First-principles data

RbAsCl₄ in P1̄ was studied in r²SCAN+rVV10, where its mass density equals 2.81 g/cm3 and its cohesion energy equals 2.86 eV/atom. Y₃Pt₄Al₇ in Immm was studied in PBE, where its mass density equals 7.88 g/cm3, its decomposition energy (negative if stable) equals 37 meV/atom, its cohesion energy equals 5.19 eV/atom and its electronic density of states at the Fermi level N(EF) equals 0.48 per eV per atom. Within r2SCAN, Eu3V2O7 in I4/mmm is found to have a mass density of 7.58 g/cm3 and a cohesion energy of 6.09 eV/atom. Pb(VO)₂(PO₄)₂ in P2₁/c was studied in r²SCAN+U, where its mass density equals 4.66 g/cm3 and its decomposition energy (negative if stable) equals -3 meV/atom. Ca₃Ni₇Cu₂ in R3̄m was studied in r2SCAN, where its mass density equals 6.34 g/cm3, its decomposition energy (negative if stable) equals -2 meV/atom, its cohesion energy equals 4.00 eV/atom and its electronic density of states at the Fermi level N(EF) equals 0.70 per eV per atom. Within r²SCAN+U, GdW2O7(OH) in Pc is found to have a mass density of 7.12 g/cm3 and a decomposition energy (negative if stable) of 11 meV/atom. YBiS₃ in Pnma was studied in r²SCAN+rVV10, where its mass density equals 5.67 g/cm3, its decomposition energy (negative if stable) equals 5 meV/atom and its cohesion energy equals 4.66 eV/atom. Within r²SCAN+rVV10, K2NiF4-type Sr₂ZrO₄ is found to have a mass density of 5.11 g/cm3, a decomposition energy (negative if stable) of 39 meV/atom and a cohesion energy of 6.48 eV/atom. Within r²SCAN+rVV10, Sb₂O₃ in C2/m is found to have a mass density of 5.59 g/cm3, a decomposition energy (negative if stable) of 36 meV/atom and a cohesion energy of 4.24 eV/atom. In experiments on Sb2O3 (phase not stated), the density is 5.75 g/cm³ (pigment, from specific gravity) and the cohesive energy is 4.14 eV per atom (heats of formation). Within r2SCAN, CoNi₃Ge₃Sb in Pm is found to have a mass density of 8.45 g/cm3, a decomposition energy (negative if stable) of 57 meV/atom, a cohesion energy of 4.27 eV/atom and an electronic density of states at the Fermi level N(EF) of 0.36 per eV per atom. Within PBE, L21 TmPd₂In is found to have a mass density of 10.76 g/cm3 and an electronic density of states at the Fermi level N(EF) of 0.48 per eV per atom. Within r2SCAN, FeO2 in I-42d is found to have a mass density of 3.28 g/cm3, a decomposition energy (negative if stable) of 256 meV/atom, a cohesion energy of 4.61 eV/atom and an electronic density of states at the Fermi level N(EF) of 0.12 per eV per atom.